Simulation summary

We ran r²SCAN on FeCo [Cmmm] and found that its plasma energy ħω_p is 6.94 eV, its rms band velocity at the Fermi level is 6.51 ×10⁵ m/s, its ρ·λ is 8.54 ×10⁻¹⁶ Ω m², its minimum unscreened plasma frequency is 6.58 eV, its largest principal value of ω_p is 7.23 eV and its best-axis ρλ is 8.23 ×10⁻¹⁶ Ω m². We ran r²SCAN on Sc2MgCrC [P4/mmm] and found that its plasma energy ħω_p is 2.29 eV, its rms band velocity at the Fermi level is 3.41 ×10⁵ m/s, its ρ·λ is 33.6 ×10⁻¹⁶ Ω m², its minimum unscreened plasma frequency is 2.25 eV, its largest principal value of ω_p is 2.38 eV and its best-axis ρλ is 30.8 ×10⁻¹⁶ Ω m². When Hf2CoGe [Amm2] is calculated with r²SCAN, the plasma energy ħω_p is 1.80 eV, the rms band velocity at the Fermi level is 2.03 ×10⁵ m/s, the ρ·λ is 33.7 ×10⁻¹⁶ Ω m², the minimum unscreened plasma frequency is 1.69 eV, the largest principal value of ω_p is 1.95 eV and the best-axis ρλ is 30.6 ×10⁻¹⁶ Ω m². We ran r2SCAN+rVV10 on Sn3TeSe8 [R-3m] and found that its plasma energy ħω_p is 0.37 eV, its rms band velocity at the Fermi level is 1.96 ×10⁵ m/s, its ρ·λ is 771 ×10⁻¹⁶ Ω m², its minimum unscreened plasma frequency is 0.31 eV, its largest principal value of ω_p is 0.40 eV and its best-axis ρλ is 668 ×10⁻¹⁶ Ω m². We ran r²SCAN on Pd5PtZn4 [P4/mmm] and found that its plasma energy ħω_p is 6.14 eV, its rms band velocity at the Fermi level is 8.33 ×10⁵ m/s, its ρ·λ is 11.2 ×10⁻¹⁶ Ω m², its minimum unscreened plasma frequency is 6.10 eV, its largest principal value of ω_p is 6.22 eV and its best-axis ρλ is 10.8 ×10⁻¹⁶ Ω m². We ran r²SCAN on Sr2Ag4InGa3 [P-4m2] and found that its plasma energy ħω_p is 5.12 eV, its rms band velocity at the Fermi level is 7.20 ×10⁵ m/s, its ρ·λ is 14.0 ×10⁻¹⁶ Ω m², its minimum unscreened plasma frequency is 2.97 eV, its largest principal value of ω_p is 5.91 eV and its best-axis ρλ is 10.6 ×10⁻¹⁶ Ω m². We ran r²SCAN on Ca5Mg4Rh4 [I4/m] and found that its plasma energy ħω_p is 2.99 eV, its rms band velocity at the Fermi level is 4.41 ×10⁵ m/s, its ρ·λ is 25.6 ×10⁻¹⁶ Ω m², its minimum unscreened plasma frequency is 2.88 eV, its largest principal value of ω_p is 3.21 eV and its best-axis ρλ is 21.9 ×10⁻¹⁶ Ω m². We ran r²SCAN on Sc4Co2Sn5 [P2/m] and found that its plasma energy ħω_p is 3.65 eV, its rms band velocity at the Fermi level is 5.32 ×10⁵ m/s, its ρ·λ is 20.8 ×10⁻¹⁶ Ω m², its minimum unscreened plasma frequency is 2.44 eV, its largest principal value of ω_p is 5.05 eV and its best-axis ρλ is 11.4 ×10⁻¹⁶ Ω m². When SrHfAs2 [R3m] is calculated with r2SCAN+rVV10, the plasma energy ħω_p is 1.66 eV, the rms band velocity at the Fermi level is 4.52 ×10⁵ m/s, the ρ·λ is 87.2 ×10⁻¹⁶ Ω m², the minimum unscreened plasma frequency is 1.00 eV, the largest principal value of ω_p is 1.90 eV and the best-axis ρλ is 69.1 ×10⁻¹⁶ Ω m². We ran r²SCAN on Y2Au3Ga5 [P-4m2] and found that its plasma energy ħω_p is 5.13 eV, its rms band velocity at the Fermi level is 7.78 ×10⁵ m/s, its ρ·λ is 15.6 ×10⁻¹⁶ Ω m², its minimum unscreened plasma frequency is 4.20 eV, its largest principal value of ω_p is 5.53 eV and its best-axis ρλ is 13.6 ×10⁻¹⁶ Ω m². We ran r²SCAN on Ag6Al [R-3] and found that its plasma energy ħω_p is 7.97 eV, its rms band velocity at the Fermi level is 12.4 ×10⁵ m/s, its ρ·λ is 9.88 ×10⁻¹⁶ Ω m², its minimum unscreened plasma frequency is 7.53 eV, its largest principal value of ω_p is 8.18 eV and its best-axis ρλ is 9.40 ×10⁻¹⁶ Ω m². We ran r²SCAN on La2MnPt4Ga3 [P-4m2] and found that its plasma energy ħω_p is 2.64 eV, its rms band velocity at the Fermi level is 2.89 ×10⁵ m/s, its ρ·λ is 22.8 ×10⁻¹⁶ Ω m², its minimum unscreened plasma frequency is 2.25 eV, its largest principal value of ω_p is 2.82 eV and its best-axis ρλ is 20.7 ×10⁻¹⁶ Ω m². We ran r²SCAN on YSc3P4 [Cmmm] and found that its plasma energy ħω_p is 2.25 eV, its rms band velocity at the Fermi level is 6.33 ×10⁵ m/s, its ρ·λ is 63.9 ×10⁻¹⁶ Ω m², its minimum unscreened plasma frequency is 2.14 eV, its largest principal value of ω_p is 2.44 eV and its best-axis ρλ is 55.6 ×10⁻¹⁶ Ω m². When ScMnRhPd [F-43m] is calculated with r²SCAN, the plasma energy ħω_p is 4.55 eV, the rms band velocity at the Fermi level is 5.56 ×10⁵ m/s, the ρ·λ is 14.3 ×10⁻¹⁶ Ω m² and the degree of spin polarization of the current is -18 %. We ran r²SCAN on Sc6PdAg5 [Cmmm] and found that its plasma energy ħω_p is 4.52 eV, its rms band velocity at the Fermi level is 4.80 ×10⁵ m/s, its ρ·λ is 12.3 ×10⁻¹⁶ Ω m², its minimum unscreened plasma frequency is 4.19 eV, its largest principal value of ω_p is 4.98 eV and its best-axis ρλ is 10.6 ×10⁻¹⁶ Ω m². When BaPdAl3 [I4mm] is calculated with r²SCAN, the plasma energy ħω_p is 4.82 eV, the rms band velocity at the Fermi level is 6.64 ×10⁵ m/s, the ρ·λ is 14.4 ×10⁻¹⁶ Ω m², the minimum unscreened plasma frequency is 4.28 eV, the largest principal value of ω_p is 5.07 eV and the best-axis ρλ is 12.6 ×10⁻¹⁶ Ω m².